SnSeTe in Pnma, #62, (010) slab, 8.0-Å-thick slab / HSE06 hybrid DFT (remark: doubtful: this k-mesh is coarse for a metal) / electron affinity 4.35 eV
Cd6Hg2PS7 in Cmm2, middle pair / r²SCAN+D3(BJ)-ATM (remark: doubtful: the moment doesn't fit the electron count, so bands are partly filled on this k-mesh) / net spin moment of the cell 0.741 μB / largest spin moment on one atom 0.163 μB
Hg2Ge2P3As in C2, #5 / r2SCAN meta-GGA / bulk modulus 71 GPa
IrRuPt8Ni2Si8 in Pm, #6 / HSE06 hybrid DFT (remark: doubtful: it includes the strain energy of another functional's geometry) / energy of mixing from RuPt4NiSi4 and IrPt4NiSi4 in the Amm2 structure -0.438 meV/atom
Ag2AsOF5 in Imm2 / HISS / calculated widest gap near the Fermi level 4.288 eV / calculated gap between filled and empty levels 4.288 eV
Ba2YS3, thin (10-10)-oriented layer, thickness: approx. 14 Å, indexing: ordered cell, substitution: Sr for outermost Ba / GGA-PBEsol / mean distance to the nearest neighbour 2.849 Å / height between the outermost atoms 12.94 Å / distance from a replaced site to the nearest atom of the rest of the film 2.902 Å
FeTa2S6 in C2/m, #12, two-dimensional structure, 2-layer slab / SCAN+rVV10 (remark: doubtful) / work function 5.58 eV
Ni2As in Fm-3m, #225, (111) slab, 12.5-Å-thick slab / SOGGA / density of states within about 0.2 eV of the Fermi level 0.919 states/eV per atom
Co6NiPd in Pmm2, #25 / AM05 / magnetic moment 1.32 μB per atom
In2AlPAs2 in I-4m2, #119, (100) slab, 6.2-Å-thick slab / SCAN+rVV10 / electron affinity 4.68 eV
Ir2PtNiAl4 in P4mm, #99, neutral Al vacancy defect (next to 6 Al, 4 Ir and 4 Pt), 32 atoms per supercell, pure elements as reference / r2SCAN meta-GGA / formation energy 2.02 eV
Al5P2Sb3 in R3m, #160, (11-20) slab, 6.2-Å-thick slab / HSE06 hybrid DFT / surface energy 0.67 J/m²